{"compound": "Ru(0001) surface covered by disordered RuO2 with 3.8 OH/nm² (Ru native-oxide model)", "system": "bis(ethylcyclopentadienyl)ruthenium adsorbed on a full inhibitor layer of bis(dimethylamino)dimethylsilane (bound by SiMe2(NMe2)2 + H* → SiC4H12N* + C2H7N; 1.9 per nm²), slab cell with a surface area of 1.57 nm²", "method": "r2SCAN+rVV10", "remark": "one patch of a glass that a learned potential made", "shortest distance from the molecule's H to the surface's O [Å]": 2.35, "height of the precursor's Ru above the undisturbed layer's top heavy atom [Å]": 1.9, "net Bader charge of the adsorbed molecule [e]": 0.06}
{"compound": "amorphous MoO3 with 4.1 OH per nm² (a model of molybdenum's native oxide), carrying the product of O-H* + Ru(acac)2(CO)2 → O-Ru(acac)(CO)2* + Hacac", "system": "H2 adsorbed, slab cell with a surface area of 1.46 nm²", "method": "r2SCAN+rVV10", "remark": "one patch of a glass that a learned potential made; the precursor's own reaction is doubtful", "shortest distance from the molecule's H to the surface's O [Å]": 2.59, "net Bader charge of the adsorbed molecule [e]": 0.00}
{"compound": "Ru (0001), bare", "system": "H2O adsorbed on a full inhibitor layer of methanesulfonic acid (bound by MeSO3H → CH3SO3* + ½ H2; 5.7 per nm²), slab cell with a surface area of 1.57 nm²", "method": "r2SCAN+rVV10", "remark": "the reference surface relaxed to a lower form", "shortest distance from the molecule's H to the surface's O [Å]": 1.76, "net Bader charge of the adsorbed molecule [e]": -0.03}
{"compound": "Cu2O(100) with 5.6 bridging OH per nm² (a model of copper's native oxide), carrying the product of CoCp(CO)2 → C7H4CoO2* + H* (by C-H scission)", "system": "H2 adsorbed, slab cell with a surface area of 1.43 nm²", "method": "r2SCAN+rVV10", "remark": "the precursor's own reaction is doubtful", "shortest distance from the molecule's H to the surface's O [Å]": 2.54, "net Bader charge of the adsorbed molecule [e]": 0.00}
{"compound": "amorphous WO3 with 4.1 OH per nm² (a model of tungsten's native oxide)", "system": "H2 adsorbed on a full inhibitor layer of ethanol (bound by EtOH + OH* → C2H5O* + H2O; 3.4 per nm²), 1.46 nm² cell", "method": "r2SCAN+rVV10", "remark": "one patch of a glass that a learned potential made", "shortest distance from the molecule's H to the surface's O [Å]": 2.69, "net Bader charge of the adsorbed molecule [e]": 0.00}
{"compound": "amorphous Al2O3 at 7.2 OH·nm⁻² bearing the O-Ru(C6H6)(chd·H)* species left when Ru(C6H6)(chd) reacts with O-H* and the H goes onto the chd ring", "system": "H2 adsorbed, slab cell with a surface area of 1.11 nm²", "method": "r2SCAN+rVV10", "remark": "one patch of a glass that a learned potential made; the slab has a lower form", "shortest distance from the molecule's H to the surface's O [Å]": 2.74, "net Bader charge of the adsorbed molecule [e]": -0.01}
{"compound": "a-HfO2 (6.7 OH/nm²) after the reaction O-H* + Mo(NtBu)2(NMe2)2 → O-Mo(NtBu)2(NMe2)* + HNMe2", "system": "H2 adsorbed, slab cell with a surface area of 2.39 nm²", "method": "r2SCAN+rVV10", "remark": "one patch of a glass that a learned potential made; the reference surface relaxed to a lower form", "shortest distance from the molecule's H to the surface's O [Å]": 2.57, "net Bader charge of the adsorbed molecule [e]": -0.01}
{"compound": "β-Si3N4(0001) with 6.0 OH and 6.0 NH per nm², carrying the product of O-H* + Mo(PhEt)2 → O-Mo(PhEt)(PhEt·H)*", "system": "H2 adsorbed, slab cell with a surface area of 1.50 nm²", "method": "r2SCAN+rVV10", "remark": "the reference surface relaxed to a lower form; the slab has a lower form", "shortest distance from the molecule's H to the surface's O [Å]": 2.59, "net Bader charge of the adsorbed molecule [e]": 0.00}
{"compound": "amorphous SiO2 with 4.1 Si-CH3 groups/nm²", "system": "bis(cyclopentadienyl)ruthenium adsorbed, slab cell with a surface area of 1.45 nm²", "method": "r2SCAN+rVV10", "remark": "one patch of a glass that a learned potential made; the slab may have a lower form", "shortest distance from the molecule's H to the surface's O [Å]": 2.50, "net Bader charge of the adsorbed molecule [e]": 0.01}
{"compound": "O-Mo(C6H6)(C6H6·H)*-decorated amorphous Ta2O5 (4.7 OH per nm²), made by O-H* + Mo(C6H6)2 → O-Mo(C6H6)(C6H6·H)*", "system": "H2 adsorbed, slab cell with a surface area of 1.27 nm²", "method": "r2SCAN+rVV10", "remark": "one patch of a glass that a learned potential made; the slab has a lower form", "shortest distance from the molecule's H to the surface's O [Å]": 2.61, "net Bader charge of the adsorbed molecule [e]": 0.00}
{"compound": "OH/H-terminated Si(100)-(2×1) (one of each per dimer, all OH on the same side of the dimer row)", "system": "tricarbonyl(trimethylenemethane)ruthenium adsorbed on a full inhibitor layer of (dimethylamino)trimethylsilane (bound by SiMe3(NMe2) + H* → SiC3H9* + C2H7N; 3.4 per nm²), less one molecule per cell,, slab cell with a surface area of 1.18 nm²", "method": "r2SCAN+rVV10", "shortest distance from the molecule's H to the surface's O [Å]": 2.41, "height of the precursor's Ru above the undisturbed layer's top heavy atom [Å]": 1.2}